First-principles data

When Mg,O-codoped wurtzite AlN with 2.08% of the cation sites occupied by Mg and 2.08% of the anion sites by O (zero stress, one Al$_{47}$MgN$_{47}$O special quasirandom structure (SQS)) is calculated with r2SCAN+rVV10 (remark: not checked against measurements), the lattice constant a is 3.108 Å and the lattice constant c is 4.974 Å.

When a Rh-for-Ga substitution (Rh$_\text{Ga}$) in wurtzite gallium nitride (space group P6$_3$mc) (total magnetic moment 2 μB for q = 0 and 3 μB for q = -1) is calculated with HISS (remark: such barriers missed their lab check, and real ones can be far lower), the classical capture barrier from the configuration-coordinate curves (electron capture at charge 0) is 0.45 eV, the Marcus capture barrier (electron capture at charge 0) is 0.48 eV and the Marcus capture barrier (hole capture at charge -1) is 0.70 eV.

We ran rev-vdW-DF2 on an ordered monolayer of the thiol C4H10S (R-SH → RS* + H*, R = butyl, H* on a surface anion) on clean (-111) surface of monoclinic ZrO$_2$ (2.25 molecules per square nanometre, with 1 in the computational cell) (remark: not checked against measurements) and found that its reaction energy per molecule (from the uncoated surface and the gas, negative if favourable) is -1.72 eV and its reaction energy per area (from the uncoated surface and the gas, negative if favourable) is -3.9 eV/nm².

We ran r²SCAN on tetragonal lanthanum dicarbide (geometry optimized at the r²SCAN level) and found that its ballistic conductance per area (across the (001) plane) is 0.698 ×10¹⁵ S/m², its ballistic conductance per area (across the (100) plane) is 0.552 ×10¹⁵ S/m², its ballistic conductance per area (across the (110) plane) is 0.517 ×10¹⁵ S/m², its ballistic conductance per area (across the (101) plane) is 0.594 ×10¹⁵ S/m² and its ballistic conductance per area (across the (111) plane) is 0.549 ×10¹⁵ S/m².

When the aqueous conversion of [Mg(NH2OH)(H2O)5]²⁺ (octahedral, singlet, ligand bound by 1 O on N, protonated at amine N) to [Mg(NH2OH)(H2O)4]²⁺ (trigonal bipyramidal, singlet, ligand bound by 1 O on N, protonated at amine N) (balanced by liquid water; ligand, in any protonation state: hydroxylamine) is calculated with ωB97M-V/SMD//B3LYP-D4 with no outer waters (remark: not checked against measurements), the standard Gibbs energy change at 25 °C is 14.7 kJ/mol.

When an O atom (of a hydroxyl; neighbours In at 2.25 Å (which has 6 O), In at 2.33 Å (5 O), In at 2.42 Å (6 O); H at 0.988 Å; 0.99 Å from the defect) at interstitial H (charge -1; as a hydroxyl; nearest metals Zn at 2.6 Å, In at 2.8 Å, In at 2.9 Å, In at 3.1 Å and In at 3.1 Å) in amorphous In-Ga-Zn oxide (In:Ga:Zn = 5:1:3) is calculated with LAK ΔSCF on r2SCAN geometries (remark: a learned potential made the glass; metals trap two of the electrons, and in HSE06 such forms are almost never as stable as charge +1; includes a lasting rearrangement of the glass; without the cell's charged background, about 0.2 eV higher per unit of positive charge), the core-level O 1s binding-energy shift (relative to its element's mean in the defect-free film) is 0.58 eV.

We ran scalar-relativistic r2SCAN on an isolated pair of neutral Ni and Au atoms (lowest electronic state found, spin-unrestricted) and found that its expectation value of S² (0.8 Å apart) is 0.77, its expectation value of S² (0.9 Å apart) is 0.77, its expectation value of S² (1 Å apart) is 0.78, its expectation value of S² (1.1 Å apart) is 0.81, its expectation value of S² (1.2 Å apart) is 0.83 and its expectation value of S² (1.3 Å apart) is 0.78.

We ran binary-encounter-Bethe (BEB) theory on Hartree-Fock orbitals with an ωB97M-V threshold on gaseous Ti(OH)4 (name: tetrahydroxotitanium) (remark: not checked against measurements; Hartree-Fock's electronic state may differ from DFT's) and found that its total electron-impact ionization cross section at 100 eV is 10.4 Å², its total electron-impact ionization cross section at 200 eV is 9.05 Å², its total electron-impact ionization cross section at 500 eV is 5.70 Å² and its total electron-impact ionization cross section at 1000 eV is 3.56 Å².

When an N atom (bonded to 2 C and Ta, and to Rh of the surface; one of 3 alike) of intact adsorbed Ta(NMe2)5 on pristine Rh(111) (θ = 1.01 nm⁻²) is calculated with r2SCAN+rVV10 (remark: at best metastable, as a reacted form is lower), the shortest bond length N-C is 1.47 Å, the longest bond length N-C is 1.48 Å, the bond length N-Ta is 2.28 Å, the bond length N-Rh (to the surface) is 2.17 Å and the height above the adsorbate-free surface's top heavy atom is 2.4 Å.

We ran r2SCAN+rVV10 on rescaled rev-vdW-DF2 geometries on H_ad on Al$_3$Ta(110) (Al termination) (most favorable site, 1.4 H atoms nm⁻²) (remark: the same calculation in rev-vdW-DF2 missed its lab check on pure metals) and found that its adsorption energy (H taken from gaseous ½ H2, negative if exothermic) is 0.02 eV.

We ran PBEsol on randomly placed S atoms on N sites in HfN (space group Fm-3m) (2.9 per 100 lattice sites, or 6% of the N sites) and found that its typical distance from S to the nearest S is 4.87 Å, its typical distance from S to the nearest N is 3.16 Å, its typical distance from S to the nearest Hf is 2.43 Å, its typical distance from N to the nearest N is 3.15 Å, its typical distance from N to the nearest Hf is 2.25 Å and its typical distance from Hf to the nearest Hf is 3.09 Å.

When the oxygen vacancy (V_O) with adjacent aluminum-for-hafnium substitution (2 Al for 2 Hf) near the interface of amorphous In$_3$GaZn$_2$O$_8$ with amorphous HfO$_2$ (distance from interface 1 into the amorphous HfO$_2$: 0.1 Å) is calculated with HSE06 (remark: one site in one model), the net spin moment (charge state 0) is 0.00 μB.

When polar orthorhombic (Pca21) Hf$_{0.5}$Zr$_{0.5}$O$_2$ with Al on 3.12% of the cation sites and Ta on 3.12% of the cation sites (zero stress, one Hf$_{15}$Zr$_{15}$AlTaO$_{64}$ special quasirandom structure (SQS)) is calculated with PBEsol (remark: not checked against measurements), the lattice constant a is 5.240 Å, the lattice constant b is 5.017 Å and the lattice constant c is 5.045 Å.

When an O atom (of a hydroxyl; neighbours Zn at 1.89 Å (which has 4 O), Zn at 2.04 Å (5 O), In at 2.30 Å (6 O); H at 0.970 Å; 0.97 Å from the defect) at interstitial H (charge +1; as a hydroxyl; nearest metals Zn at 2.3 Å, Zn at 2.4 Å, Ga at 2.5 Å, In at 2.9 Å and In at 2.9 Å) in In-Ga-Zn oxide (amorphous, 2:1:3 metal atomic ratio) is calculated with LAK ΔSCF on r2SCAN geometries (remark: a learned potential made the glass; without the cell's charged background, about 0.2 eV higher per unit of positive charge), the core-level O 1s binding-energy shift (relative to its element's mean in the defect-free film) is 1.64 eV.

We ran DLPNO-CCSD(T)/CBS//B3LYP-D4 plus ωB97M-V/SMD solvation on water attack on the SiN_x model cluster Si(NH$_2$)$_2$(OH)-NHSiH$_3$ in the aqueous phase with rupture of the Si–N bond (associative pathway in pure water, 3 extra explicit H2O) (remark: this method missed its lab check; ωB97M-V's Si-N barriers are far below those from measured etch rates) and found that its Gibbs energy barrier at 25 °C (largest rise from the reactants or any minimum reached first) is 64.8 kJ/mol and its log10 of the Eyring rate per bond in s⁻¹ (25 °C, in pure water) is 1.4.

We ran r2SCAN+rVV10 on brookite TiO2 with 2 Y for Ti and 1 O vacancy in 16 formula units (lowest arrangement found, stress-free) (remark: this method missed its lab check; the rutile cell is partly reconstructed; the rutile cell can't hold a distortion that may lower it; the brookite cell is partly reconstructed; these methods wrongly put other TiO2 phases below rutile; the brookite cell's phonons weren't tested) and found that its energy relative to the rutile phase is -22.1 meV per formula unit.